MoCl4* + SiI3* → MoCl3* + SiClI3* on Si-terminated h-MoSi2(10-11) by rev-vdW-DF2 (remark: this method missed its lab check; the surface itself rearranges; an adsorbate has partly split; a lower path, on which other bonds change too, may exist) → reaction barrier referenced to the separately adsorbed reactants 1.63 eV
reaction Ni(CH2CHCH2)(Cp)* → Ni(CH2CHCH)(Cp)* + H* on Ni-terminated δ-Ni2Si(100) (axes b < a < c) precovered with 22.9 Ni per nm², 1.05 nm² cell by harmonic transition-state theory on r²SCAN+rVV10//rev-vdW-DF2 (remark: the same calculation in rev-vdW-DF2 missed its lab check on clean surfaces' barriers; may include the slab's own magnetism; an adsorbate's ring lies on the surface, and has nearly left its metal; an adsorbed state may be short-lived; the barrier may be too high, as the path starts above the reactants' lowest state; the program warned about an electronic state; may be too fast, as any rise to the separated fragments isn't counted) → log10(k1/s⁻¹), forward step, T = 200 °C 9.8, log10(k1/s⁻¹), forward step, T = 300 °C 10.3, log10(k1/s⁻¹), forward step, T = 400 °C 10.7
the reaction Ir(acac)(CO)2* → Ir(acac)(CO)* + CO* on Ir(111) precovered with 11.2 Al per nm², 1.61 nm² cell, acac: acetylacetonate by optB88-vdW//rev-vdW-DF2 (remark: the same calculation in rev-vdW-DF2 missed its lab check on clean surfaces' barriers; the surface itself rearranges; the search may have missed a lower arrangement of the layer; a lower path, on which other bonds change too, may exist; DFT didn't follow the whole path; it binds differently on the clean surface) → change in transition-state energy from the clean surface, with both energies relative to the gas -0.88 eV
ferroelectric Pca2_1 ZrO2(001) film sandwiched between Mo(110) electrodes under short-circuit conditions, 8 cation planes thick, bcc Mo strained to fit the film, abrupt single-domain model, polarization counted from cubic fluorite, with 1/2 H added for each outermost cation at its top interface, at the bottom electrode by LDA on r²SCAN+rVV10 geometries (remark: the same calculation in r2SCAN+rVV10 missed its lab check; includes any change in the interface's bonding) → electron barrier change ΔΦn upon polarization switching (away from the electrode minus toward it) 0.01 eV
bare Ru(0001), band of the bend of CH bonded to two C and Ru (mixed with the C-C stretch of CH bonded to two C and Ru; the 3rd highest in wavenumber of 7 such; one mode per cell) at the reacting site after the step C5H5* → C5H4* + H* (earlier: Cp is adsorbed alone), 1.0 nm² cell by rev-vdW-DF2 (remark: not checked against measurements; the product may have lower forms) → absolute IR intensity A per cell (E-field perpendicular to the surface) 0.1 km/mol
cubic ScAl3 [Pm-3m], vacancy-mediated Zr diffusion, starting from Zr on Al's site and a vacancy of Al, whose lowest pair has Zr moved to Sc's site, rich limits set by the pure elements or spontaneous vacancies, ignoring other compounds by PBEsol on r²SCAN geometries (remark: the same calculation in r2SCAN missed its lab check; an upper bound; diffusion in real samples may be far faster) → Ea for diffusion, equilibrium cv, Al-rich 2.56 eV, Ea for diffusion, equilibrium cv, Sc-rich 1.93 eV
wurtzite GaN [P63mc], F substituting for N complexed with Mn substituting for Ga, charge +1, spin 5/2, about Cs symmetry, nucleus: F with 3 Ga at 2.14 to 2.22 Å and 1 Mn at 2.29 Å, part of the defect, 2.29 Å from the atom with the most spin by PBEsol on HSE06 geometries → Voronoi spin population of the atom 0.075 electrons
reaction Ti(N(CH3)2)2Cl2* → Ti(CH3NCH2)(N(CH3)2)Cl2* + H* on Al-terminated Al3Ti(110) precovered with 5.0 C2H5 per nm², 1.4 nm² cell by harmonic transition-state theory on optB88-vdW//rev-vdW-DF2 (remark: the same calculation in rev-vdW-DF2 missed its lab check on clean surfaces' barriers; the barrier may be too high, as the path starts above the reactants' lowest state; the program warned about an electronic state; the layer rearranges into a higher form than its reference, and a lower one may exist; may be too fast, as any rise to the separated fragments isn't counted) → log10(k1/s⁻¹), forward step, T = 200 °C -8.0, log10(k1/s⁻¹), forward step, T = 300 °C -4.2, log10(k1/s⁻¹), forward step, T = 400 °C -1.5, log10 of the reactive sticking coefficient at 300 °C, neglecting site blocking by the layer -16.1
solid Ca(C5Me5)2(C4H10O) (C4H10O has SMILES CCOCC), molecular crystal, space group P212121, 4 formula units per primitive cell, hypothetical packing copied from the Sr analogue, an ordered model of a disordered crystal by rev-vdW-DF2 → mean Ca-O bond length 2.424 angstrom, mean Ca-C bond length 2.678 angstrom, shortest non-bonded C...H distance between molecules 2.44 angstrom, shortest intermolecular H···H distance 2.08 angstrom, shortest intermolecular C···C distance 3.40 angstrom
bixbyite In2O3 [Ia-3], As substituting for O, net spin 1 μB at charge +4 and 0 μB at charge +3 by r²SCAN (remark: it has rearranged away from the named sites; one charge is never the lowest (negative U); such energies were too low in their lab check) → vertical transition energy for radiative electron capture, initial charge state +4 0.16 eV
initially bare α-Al2O3(1-102), after replacing 4.1 O per nm² by 2 Cl each, 1.22 nm² cell by r²SCAN+rVV10 (remark: a rebuilt layer, which a real surface needn't reach) → change in the vacuum level from the unmodified surface, with potentials aligned deep in the slab 1.68 eV
amorphous In-Ga-Zn oxide (In:Ga:Zn = 3:2:1), Ga atom (bonded to 5 O at 1.84 to 2.35 Å), defect-free, quenched sample 4 by r²SCAN (remark: such values missed their lab check; a learned potential made the glass) → ⁷¹Ga quadrupole coupling constant (C_Q) 23.0 MHz, quadrupolar asymmetry 0.12